{"compound": "cubic BaZrO3", "space_group": "Pm-3m", "system": "Ce substituting for Zr, 1 in 7", "method": "HSE06", "substitution energy [eV]": 0.8}
{"compound": "SrLa3LiMg", "space_group": "I4/mmm", "method": "r2SCAN", "formation energy [eV/atom]": 0.1}
{"compound": "Mo3Ag", "space_group": "Cmmm", "system": "(010) slab, 6.5 Å film", "method": "r2SCAN+rVV10", "surface energy [J/m2]": 2.6}
{"compound": "PbSe2", "space_group": "I4/mcm", "system": "Mn substituting for Pb, 1 in 8", "method": "r2SCAN", "substitution energy [eV]": 0.2}
{"compound": "Sr2CaMg3", "space_group": "P4/mmm", "method": "r2SCAN+rVV10", "volume [Å³/atom]": 35}
{"compound": "FeCo6Ga5", "space_group": "Cmmm", "method": "PBEsol", "lattice constant a [Å]": 4.012, "lattice constant b [Å]": 12.06, "lattice constant c [Å]": 5.639, "density [g/cm³]": 9.223, "mean distance to the nearest neighbour [Å]": 2.440, "shortest distance between two atoms [Å]": 2.421}
{"compound": "Ta2Nb3Fe", "space_group": "Cm", "method": "PBEsol", "theoretical band gap [eV]": 0.0}
{"compound": "ZrTaC2", "space_group": "P4/nmm", "method": "LDA", "density of states within about 0.2 eV of the Fermi level [states/eV per atom]": 0.246}
{"compound": "Fe2TlSe2", "space_group": "I4/mmm", "system": "Co substitutional on Fe, 1 in 10", "method": "WC", "remark": "doubtful: the cells may differ in a second way, such as a distortion that only some of them made, so their differences needn't come from the stated change", "density of states within about 0.4 eV of the Fermi level [states/eV per atom]": 0.642, "spin polarisation near the Fermi level [%]": -30.56}
{"compound": "CaLaPt2Ni6B2", "space_group": "P6/mmm", "system": "neutral Ni monovacancy, 36-atom cell, from the pure elements", "method": "PBEsol", "formation energy [eV]": 2.0}
{"compound": "ScInN2", "space_group": "Pmma", "system": "(010) slab, 8.1 Å film", "method": "PBEsol", "work function [eV]": 3.8}
{"compound": "B2 PdIn", "method": "r2SCAN+rVV10", "density of states within about 0.4 eV of the Fermi level [states/eV per atom]": 0.316}
{"compound": "HfZr3Pd2", "space_group": "P4mm", "system": "(110) slab, 4.7 Å film", "method": "r2SCAN", "density of states within about 0.2 eV of the Fermi level [states/eV per atom]": 1.046}
{"compound": "Rb2SrCr2O8", "space_group": "R-3m", "method": "PET-OMAD-S (machine-learned potential)", "bulk modulus [GPa]": 37}
{"compound": "L12 TiCo3", "space_group": "Pm-3m", "system": "Li substitutional on Co, 1 in 24", "method": "r2SCAN", "remark": "doubtful", "substitution energy [eV]": 1.0}
{"compound": "Mg3ZnAl3Ge2", "space_group": "P-62m", "system": "(10-10) slab, 11.7 Å film", "method": "vdW-DF-cx", "remark": "doubtful", "density of states within about 0.2 eV of the Fermi level [states/eV per atom]": 0.281}
{"compound": "Sc3In3Ga2N8", "space_group": "Cm", "system": "neutral Ga vacancy (5-fold site), 48-atom cell, from the pure elements", "method": "PBEsol", "remark": "doubtful", "formation energy [eV]": 4.2}
{"compound": "BaLa3", "space_group": "P4/mmm", "system": "(110) slab, 5.2 Å film", "method": "r2SCAN+SOC", "work function [eV]": 2.4}
{"compound": "sigma-Ni2P2O7", "method": "r2SCAN", "remark": "not the ground state", "largest spin moment on one atom [μB]": 1.730}
{"compound": "ScBr3", "space_group": "R-3", "method": "rVV10", "theoretical smallest direct gap [eV]": 2.892, "experiment": "optical gap = 3.5 eV (p to d band edge, approximate, optical absorption)"}
{"compound": "V6W5Mo", "space_group": "C2/m", "system": "Ta substituting for W (site 2 of 3), 1 in 10", "method": "r2SCAN", "density of states within about 0.4 eV of the Fermi level [states/eV per atom]": 0.933}
{"compound": "AgAl3", "space_group": "P4/nmm", "system": "(110) slab, 10.2 Å film", "method": "r2SCAN", "work function [eV]": 4.5}
{"compound": "LaYFe2CGe2", "space_group": "Cm", "system": "(010) slab, 8.0 Å film", "method": "HSE06", "net magnetic moment [μB/atom]": 0.6}
{"compound": "V5Cr4Zn", "space_group": "P4/mmm", "system": "(101) slab, 8.6 Å film", "method": "PBEsol", "work function [eV]": 3.9}